Computed values

Q: What does r2SCAN ΔSCF on r2SCAN+rVV10 geometries give for a C atom (in C6H16NSi; bonded to 3 H and Si; one of 2 alike) of the adsorbed product of the step O-H* + SiMe3(NEt2) → O-SiMe2(NEt2)* + CH4 on OH-terminated amorphous SiO₂ (4.1 OH nm⁻²) (adsorption density 0.69 nm⁻²) (remark: not checked against measurements; one small patch, and a learned potential made the glass; the surface is metastable, as it has a lower form; the product may have lower forms)?
A: The core-level C 1s binding-energy shift (relative to C bonded to 3 H and Si in gaseous SiMe3(NEt2)) is 0.18 eV.

Q: What does HSE06 ΔSCF on r2SCAN+rVV10 geometries give for a C atom (bonded to 2 O and C, and to Si of the surface) of intact adsorbed acetic acid on bare (10-10) face of beta-Si₃N₄ (adsorption density 0.76 nm⁻²) (remark: not checked against measurements; at best metastable, as a reacted form is lower; a bond of the surface opens)?
A: The C 1s core-level shift with respect to C bound to 2 O and another C in gaseous AcOH is -2.82 eV.